formula, symmetry, case, method, result
Bi10Te3, R-3m, "neutral Bi-on-Te antisite (6-fold site), 52-atom cell", r²SCAN, density of states within about 0.4 eV of the Fermi level 0.163 states/eV per atom
AgMoCl6, R-3, "Nb-for-Mo substitution, 1 of 4 replaced", GGA-PBEsol, density of states within about 0.4 eV of the Fermi level 0.395 states/eV per atom; spin polarisation near the Fermi level 68.86 %; net spin moment of the cell 2.998 μB; largest spin moment on one atom 0.838 μB
NbTiY2Si2, P-4m2, "neutral Ti-on-Nb antisite, 24 atoms per supercell", HSE, density of states within about 0.4 eV of the Fermi level 0.450 states/eV per atom; largest spin moment on one atom 0.990 μB
C11b AlCr2, I4/mmm, "Zn-for-Cr substitution, 1 of 18 replaced", HSE, density of states within about 0.4 eV of the Fermi level 0.428 states/eV per atom
ordered PtSe1.8Te0.2, P1, "Fe-for-Pt substitution (site 5 of 5), 1 of 10 replaced", r²SCAN, density of states within about 0.4 eV of the Fermi level 0.215 states/eV per atom; spin polarisation near the Fermi level -18.01 %; net spin moment of the cell 1.149 μB; largest spin moment on one atom 1.463 μB
Cu2VSeS3, Cm, -, MS0, density of states within about 0.4 eV of the Fermi level 0.581 states/eV per atom
MoNbZr2S8, Imm2, -, rVV10, density of states within about 0.4 eV of the Fermi level 0.353 states/eV per atom
Si4C3Ge, Pmm2, "N substituting for C (site 2 of 2), 16.7% N", r²SCAN, density of states within about 0.4 eV of the Fermi level 0.134 states/eV per atom
Ni2CaBaSi2, P4mm, "Au-for-Ni substitution, 1 of 8 replaced", rev-vdW-DF2, density of states within about 0.4 eV of the Fermi level 0.689 states/eV per atom
Mo2V12SiGe, Fm-3, -, HSE, density of states within about 0.4 eV of the Fermi level 0.597 states/eV per atom
Ni2In3, P-3m1, "Sb substituting for Ni, 1 in 12", optPBE-vdW, density of states within about 0.4 eV of the Fermi level 0.367 states/eV per atom
AuMg3, P31m, -, HISS, density of states within about 0.4 eV of the Fermi level 0.237 states/eV per atom